Q: What does MS2 give for a sheet of r-boron nitride in R3m, No. 160 (1 layer) (remark: doubtful: it includes the strain energy of another functional's geometry)?
A: The formation energy is -1.33 eV/atom.

Q: What does vdW-DF2 give for triclinic ordered Mo₀.₅W₀.₅VO₄ in P1, No. 1?
A: The formation energy is -2.56 eV/atom.

As measured, Ta2O5 (phase not stated) has a formation enthalpy of -2100 kJ/mol, or -3.1 eV/atom (298 K).
Q: What does SevenNet-l3i5+D3(BJ) (machine-learned potential) give for orthorhombic tantala (Ta₂O₅) in Cmmm, No. 65?
A: The formation energy is -2.82 eV/atom.

Task: estimate the PET-OMAD-S (machine-learned potential) result for monoclinic Ge2 Sn1 in C2/m, No. 12.
Answer: formation energy 0.03 eV/atom

Task: estimate the r2SCAN result for CuAg3O2 in R-3m.
Answer: formation energy -0.26 eV/atom

Task: estimate the PW91 result for tetragonal Br1 Cl1 Zr1 in P4/nmm, No. 129 (remark: doubtful: it includes the strain energy of another functional's geometry).
Answer: formation energy -0.90 eV/atom

Q: What does revPBE+D3 give for cubic Ge1 N4 Si2 in Fd3̄m, No. 227 (remark: doubtful: it includes the strain energy of another functional's geometry)?
A: The formation energy is -0.62 eV/atom.

Q: What does PBE give for monoclinic ordered Ge₀.₃₇₅Sn₀.₂₅Si₀.₃₇₅ in Cm, No. 8?
A: The formation energy is 0.10 eV/atom.

Measurements on GeS2 (phase not stated) find a formation enthalpy of -125.4 kJ/mol (298 K).
Task: estimate the PBE result for tetragonal germanium(IV) sulfide in I4̄2d, No. 122 (remark: doubtful: it includes the strain energy of another functional's geometry).
Answer: formation energy -0.31 eV/atom

Q: What does PBE give for monoclinic Ge1 Pd3 Pt1 Si3 Zr4 in Pm, No. 6?
A: The formation energy is -1.02 eV/atom.

Task: estimate the PBE result for rhombohedral O6 Sc2 Sn1 Zn1 in R3, No. 146 (remark: doubtful: it includes the strain energy of another functional's geometry).
Answer: formation energy -2.46 eV/atom

Task: estimate the PBE result for orthorhombic ordered Ga₀.₈Al₀.₂Sb₀.₆As₀.₄ in Imm2, No. 44.
Answer: formation energy -0.24 eV/atom

Q: What does PBEsol give for tetragonal C1 Ge4 Si5 in I4̄m2, No. 119?
A: The formation energy is 0.22 eV/atom.

Task: estimate the vdW-DF-cx result for trigonal ordered In₀.₅Ga₀.₅S₀.₂₅Se₀.₇₅ in P3m1, No. 156 (remark: doubtful: it includes the strain energy of another functional's geometry).
Answer: formation energy -0.56 eV/atom

Task: estimate the MACE-MPA-0+D3(BJ) (machine-learned potential) result for tetragonal ordered Sn₀.₅Si₀.₅O₂ in P4̄2₁m, No. 113.
Answer: formation energy -2.31 eV/atom

Q: What does PET-OMat-S (machine-learned potential) give for hexagonal Ag6 Ga1 Sn1 in P6̄m2, No. 187?
A: The formation energy is -0.01 eV/atom.

Task: estimate the PBEsol result for orthorhombic Ba1 Br1 Sb1 in Fdd2, No. 43.
Answer: formation energy -1.03 eV/atom

Task: estimate the PBE result for hexagonal ordered Zr₀.₅Ti₀.₅N in P6̄m2, No. 187.
Answer: formation energy -1.62 eV/atom

In experiments on SiC (3C, F-43m), the formation enthalpy is -62.7 kJ/mol (298 K).
Task: estimate the LDA result for 2H-SiC in P63mc.
Answer: formation energy -0.28 eV/atom

Task: estimate the SevenNet-l3i5 (machine-learned potential) result for monoclinic ordered In₀.₂₅Ga₀.₃₇₅Sc₀.₃₇₅N in Pm, No. 6.
Answer: formation energy -0.75 eV/atom

Task: estimate the LDA result for a sheet of orthorhombic ordered GeSe₀.₇₅Te₀.₂₅ in Cmc2₁, No. 36 (1 layer) (remark: doubtful: it includes the strain energy of another functional's geometry).
Answer: formation energy -0.05 eV/atom

Task: estimate the PET-OMAD-S (machine-learned potential) result for Zr8C7N in Fm-3m.
Answer: formation energy -1.10 eV/atom

Task: estimate the SCAN result for ScIn2Y3Al6N12 in P31m (remark: doubtful: it includes the strain energy of another functional's geometry).
Answer: formation energy -1.26 eV/atom

Task: estimate the r2SCAN result for Al7GaTe3Se3S2 in Pm (remark: doubtful: it includes the strain energy of another functional's geometry).
Answer: formation energy -0.70 eV/atom